Computed values

- rhombohedral Ca2MgZn9 in R-3m: r²SCAN ε2 at 3 eV excluding the intraband (Drude) term 8.7, ε2 at 5 eV excluding the intraband (Drude) term 3.2
- trigonal RbPtTeO6 in P312: r²SCAN closest Te–O contact distance 1.95 Å, closest Pt–O contact distance 1.98 Å, closest Rb–O contact distance 2.89 Å
- orthorhombic Zr6AgBi in Fmmm: r²SCAN PDOS(EF) of zirconium 4d orbitals per eV per atom of Zr 1.06, PDOS(EF) of silver 4d orbitals per eV per atom of Ag 0.055, PDOS(EF) of bismuth 6s orbitals per eV per atom of Bi 0.024, PDOS(EF) of bismuth 6p orbitals per eV per atom of Bi 0.28
- trigonal BaZn2P2 in P-3m1: r²SCAN shifted to the HSE06 gap real part of the refractive index at 589 nm with the electric field perpendicular to c 3.75, RI at 589 nm (along c) 4.24
- hexagonal YbFeOSe in P6_3mc: r²SCAN V/N 17.9 A^3/atom
- orthorhombic NaBaPaO4 in Imma: r²SCAN ΔE(VB1–VB2) 0.00 eV
- CeZnSn in P63/mmc: r²SCAN shear modulus 45.5 GPa, Young modulus 110 GPa, Poisson's ratio 0.21, mass density 7.03 g cm⁻³, B 60.3 GPa, universal anisotropic index 0.46
- Pb2Eu2O7 pyrochlore: r²SCAN effective density of states in the valence band at room temperature 7.3e+20 per cm³, energy offset ΔE to the next same-spin valence band 0.00 eV, energy spacing ΔE between the α- and β-spin valence-band tops 0.16 eV
- monoclinic Rb6Si2O7 in P2_1/c: r²SCAN average Bader volume of Rb 25.4 Å^3, average Bader volume of Si 2.9 Å^3, average Bader volume of O 18.1 Å^3
- ZnGaAlTe3Se in P1: r²SCAN+rVV10 EFG Vzz (Se) -17.9 ×10²¹ V/m², asymmetry parameter η of the Se EFG tensor 0.62
- monoclinic CsGaPu2Cl8 in P2/m: r²SCAN+rVV10 shifted to the HSE06 gap photon energy at which the direct absorption coefficient reaches 1 μm⁻¹ 3.29 eV, calculated absorption onset relative to the band gap 0.17 eV, photon energy at which the direct absorption coefficient reaches 10 μm⁻¹ 5.51 eV, optical absorption coefficient for vertical transitions at a wavelength of 589 nm 0.00 per μm, ideal solar cell efficiency η (thickness L = 0.5 μm, direct absorption) 1.3 %
- tetragonal Sr2Rh3PtGa4 in P-4m2: r²SCAN shear modulus 34.8 GPa, Young modulus 94.3 GPa, Poisson's ratio 0.35, mass density 8.35 g cm⁻³, B 108 GPa, universal anisotropic index 0.17
- NaGaSeS in I212121: r²SCAN+rVV10 electron effective mass 0.27 mₑ
- monoclinic ZrPO4 in Cm: r²SCAN single-crystal elastic constant C46 -12.7 GPa
- La2SnBi4 in I4/mmm: r²SCAN+rVV10 Re(ε) at 633 nm -3.6, imaginary permittivity ε″ at 633 nm 16
- tetragonal Zr4IrGa in I422: r²SCAN number of electrons in occupied 4p states per Ga atom 2.5, Ga 4p-band center vs. EF (occupied states) -2.45 eV